| Formula | Symmetry | Method | Remark | Highest optical phonon frequency at Γ [cm⁻¹] |
|---|---|---|---|---|
| AgMgBO$_{3}$ | No. 194 | PBEsol | without LO-TO splitting | 1221 |